DFT results

When Te diffusion along the Σ5(310)[001] STGB in fcc Rh is calculated with PBEsol (remark: the same calculation in r2SCAN missed its lab check), the total activation energy for diffusion along [1-30] is 1.93 eV.